| crystal | space group | system | method | remark | result |
|---|---|---|---|---|---|
| Ga4Al3P4As3 | Imm2 | - | r2SCAN | - | calculated minimum direct band gap 1.510 eV |
| Cu3AsS4 | P-43m | - | r2SCAN | - | D(E) averaged from about 0.2 eV below to about 0.2 eV above EF 0.269 states/eV per atom |
| Ti6CSe2 | C2/m | biaxial ε∥ = -3.6%, (001) plane | r2SCAN | - | D(E) averaged from about 0.2 eV below to about 0.2 eV above EF 0.589 states/eV per atom; strain energy per atom 30.43 meV atom⁻¹; mean in-plane stress (negative in compression) -9.661 GPa |
| MgZnSe2 | P-6m2 | +3% uniaxial strain along [0001], other dimensions held | PET-MAD-S 1.6+D3(BJ) (machine-learned potential) | - | lowest ω_opt(Γ) (< 0 if imaginary) -121.4 cm-1 |
| HgPb3Se2Te2 | Cmmm | (010) biaxial strain, ε∥ = +2.4%, ε⊥ = 0 | r2SCAN | doubtful | strain energy per atom 14.16 meV atom⁻¹ |
| Cd8SeTe7 | Pmm2 | - | Stillinger-Weber (force field) | - | shear modulus (VRH average) 20.91 GPa; Young's modulus E in the Hill approximation 54.13 GPa; Voigt-Reuss-Hill Poisson ratio ν_VRH 0.294; polycrystalline longitudinal sound velocity 3.499 km s⁻¹; transverse acoustic velocity vT in polycrystalline form 1.889 km s⁻¹; Debye temperature from elastic constants 195.4 K |
| GdNiO2 | P4/mmm | - | PBEsol | - | K0 179 GPa |
| Ba2PbMnO6 | P-3m1 | uud spin arrangement | r2SCAN | doubtful | energy relative to the ferromagnetically initialized state -17.06 meV per Mn atom |